Calculated properties

Ba2ZnGa3 (space group Cm) by r2SCAN => abs. cross section per particle volume (small sphere in water, 400–700 nm) 11 μm²/μm³, abs. cross section per particle volume (small sphere in water, 700–1350 nm) 4.0 μm²/μm³
strontium platinum aluminum phosphide Sr2Pt7AlP3 (space group I-4m2) by r2SCAN (remark: metallic, and in good metals electrons carry most of the heat) => bulk-to-shear modulus ratio 3.12, longitudinal wave velocity 4.29 km s⁻¹, v_t 2.03 km s⁻¹, mean sound velocity v_m 2.29 km s⁻¹, Debye temperature (Θ_D) 263 K, minimum lattice thermal conductivity 0.69 W/m·K